First-principles data

HfTiSSe2Te (Pm), +6.75% shear strain between [001] and [010] by r2SCAN+D3(BJ) (remark: doubtful: the cells may differ in a second way, such as a distortion that only some of them made, so their differences needn't come from the stated change) => mean density of states in a window of roughly ±0.2 eV centred on EF 0.072 states/eV per atom, ΔE vs. the undeformed cell 14.14 meV per atom
CrSeS (P3m1) by rev-vdW-DF2 => mean density of states in a window of roughly ±0.2 eV centred on EF 0.588 states/eV per atom, Fermi velocity averaged over the Fermi surface 3.252 10⁵ m/s, spin polarization P close to the Fermi level 76.49 %, isotropic shear modulus μ (Hill approximation) 27.35 GPa, Young's modulus (Voigt–Reuss–Hill average) 69.01 GPa, C11 121.3 GPa
Hf2FeN (R-3m) by MACE-MPA-0 (machine-learned potential) (remark: without LO-TO splitting) => maximum zone-center phonon frequency (no LO-TO splitting) 325 cm⁻¹
ZrNb6C2N5 (Imm2) by TM => V/N 11.0 A^3/atom